Calculated properties

## Sc$_4$InAl (P$\bar{6}$m2), (11$\bar{2}$0)-oriented surface, 7.4 Å slab
MACE-MPA-0 (machine-learned potential) results
γ$_{surf}$: 1.12 J m-2

## Ta$_2$MoN$_3$ (P$\bar{6}$m2), (11$\bar{2}$0)-oriented surface, 8.7 Å slab
DFT-r2SCAN results
γ$_{surf}$: 2.66 J m-2

## MgCuAs (P3m1), (11$\bar{2}$0)-oriented surface, 4.1 Å slab
DFT-HSE06 results
remark: doubtful: it includes the strain energy of another functional's geometry
γ$_{surf}$: 0.72 J m-2

## YHfNi2Al4 (Amm2), (010) surface, 4.1 Å film
DFT-HSE06 results
remark: doubtful: it includes the strain energy of another functional's geometry
γ$_{surf}$: 1.85 J m-2

## TlSe-type InGaTe$_2$, (100)-oriented surface, 8.3 Å slab
TM results
remark: doubtful: it includes the strain energy of another functional's geometry
γ$_{surf}$: 0.26 J m-2

## TiVC2 (P63/mmc), (11-20) surface, 6.0 Å film
DFT-r2SCAN results
remark: doubtful: the cells may be in different spin or electronic states, so their differences needn't come from the stated change
γ$_{surf}$: 3.29 J m-2

## Zr2RhNi6 (C2/m), (001) surface, 18.0 Å film
DFT-PBEsol results
γ$_{surf}$: 2.44 J m-2

## Ni2HfGe2 (I4/mmm), (100) surface, 5.7 Å film
r2SCAN+rVV10 results
γ$_{surf}$: 2.20 J m-2

## MgPtPd4 (Cmmm), (100) surface, 5.9 Å film
r2SCAN+SOC results
remark: doubtful: it includes the strain energy of another functional's geometry
γ$_{surf}$: 1.75 J m-2

## lapieite (CuNiSbS$_3$), (010)-oriented surface, 11.1 Å slab
PET-OMat-S (machine-learned potential) results
γ$_{surf}$: 0.50 J m-2

## Mg$_2$Cd$_2$S$_3$Se (Cm), (010)-oriented surface, 8.2 Å slab
DFT-HSE06 results
γ$_{surf}$: 0.42 J m-2

## RbNaZnS$_2$ (C2/c), (100)-oriented surface, 10.1 Å slab
HISS+SOC results
remark: doubtful: it includes the strain energy of another functional's geometry
γ$_{surf}$: 0.52 J m-2